compound	case	theory	remark	result
a-Al2O3 with an OH site density of 7.2 sites/nm²	bis(ethylcyclopentadienyl)ruthenium adsorbed on a full inhibitor layer of butylphosphonic acid (bound by BuPO3H2 + OH* → PC4H10O3* + H2O; 5.4 per nm²), less one molecule per cell,, 1.11 nm² periodic slab model	transition-state theory on rev-vdW-DF2//r2SCAN+rVV10	not checked against measurements; one patch of a glass that a learned potential made; the reference layer relaxed to a lower form; the slab has a lower form; with estimated vibrations	Arrhenius activation energy of molecular desorption at 250 °C 0.62 eV; log10[k_des,mol (s⁻¹)] at 150 °C 10.8; log10[k_des,mol (s⁻¹)] at 250 °C 12.2
bare Ru(0001)	reaction HfCp(OMe)3 → Hf(C5H5)(OMe)2* + OMe* (HfCp(OMe)3 = (cyclopentadienyl)trimethoxohafnium) at a full inhibitor layer of bis(dimethylamino)dimethylsilane (bound by SiMe2(NMe2)2 → SiC6H17N2* + ½ H2; 1.9 per nm²), 1.57 nm² cell	r2SCAN+rVV10	the inhibitors move aside, over an unknown barrier	atoms-in-molecules (AIM) charge of the reacting Ru atom at the transition state 0.16 e; atoms-in-molecules (AIM) charge of the reacting Hf atom at the transition state 2.47 e; atoms-in-molecules (AIM) charge of the reacting O atom at the transition state -1.16 e
a free-standing (-111) film of 5 cation layers cut from monoclinic (P21/c) ZrO2	with 1 HCl taken up on each face per 44 Å² cell	PBEsol on r2SCAN+rVV10 geometries	not checked against measurements	surface energy γ (mean of both faces, relative to the crystal and free HCl at 0 K) 0.42 J/m^2; E_rel w.r.t. monoclinic P21/c bulk and HCl(g) at 0 K 117.1 meV per cation; adsorption energy per HCl relative to the bare film (negative if favorable) -1.826 eV
Al2O3/InP(001) stack (In-terminated substrate)	P atom (bonded to 4 In at 2.55 to 2.56 Å; 8.0 Å into the InP from the interface) in a stack	HSE06	one small model of the interface	P IAO charge (ground state) -0.32 e
surface reaction Ti(NH)Cl_ads → Ti(NH)_ads + Cl_ads on TiN(100), N/Ti termination	-	RPBE//rev-vdW-DF2	-	energy barrier for the surface reaction from the adsorbed initial state 1.45 eV
α-gallium nitride	O in an interstitial position (O(i)), net magnetization 1 μB (q = -1), 0 μB (q = -2), metastable geometry for q = -2	HSE06	one charge is never the lowest (negative U); from an extrapolated curve; such barriers missed their lab check, and real ones can be far lower	classical hole-capture energy barrier from the crossing of the configuration-coordinate curves, initial charge -2 0.97 eV
Rh(111) with adsorbed CCHCCHC	-	r2SCAN+rVV10//rev-vdW-DF2	the same calculation in rev-vdW-DF2 missed its lab check; the slab's lower magnetic state isn't used	energy of formation from CH4(g) and H2(g) 6.33 eV
clean Mo(110) surface	reaction HfCl4 → HfCl3* + Cl* at a full inhibitor layer of butylphosphonic acid (bound by BuPO3H2 → PC4H10O3* + ½ H2; 5.9 per nm²), 1.54 nm² supercell, gas pressure 10 Pa	transition-state theory on r2SCAN+rVV10	not checked against measurements; a higher saddle may lie on the way; an inhibitor lifts off the surface, over an unknown barrier; from a constrained structure, not a true saddle; includes a rearrangement of the surface; the inhibitors move aside, over an unknown barrier; the top may be a constrained point on the way into the layer; with estimated vibrations	kB T² d ln k/dT for the reaction from the adsorbed state at 250 °C 1.45 eV; log₁₀ of the Arrhenius prefactor for the surface reaction starting from the adsorbed state, in s⁻¹, at 250 °C 12.5; log10 of the rate constant from the adsorbed state in s⁻¹ at 250 °C -1.5; lg(rf / s⁻¹) per site, reverse reaction excluded, T = 250 °C -11.4